compound, symmetry, case, theory, remark, ²⁹Si principal hyperfine coupling constant (smallest in magnitude) [MHz], intermediate-magnitude principal value of the ²⁹Si hyperfine tensor [MHz], ²⁹Si HF tensor principal value A_ii (largest in magnitude) [MHz]
diamond cubic Si, Fd-3m, "Au on Si's site next to interstitial H, charge 0, spin 1, about Cs symmetry, nucleus: Si with 1 H at 1.69 Å, 3 Si at 2.33 to 2.35 Å and 1 Au at 2.55 Å, 2.55 Å from the atom with the most spin", HSE06 hybrid DFT, the ground state is unsure; the isotropic part lacks core polarization, 2.98, 3.60, -15.2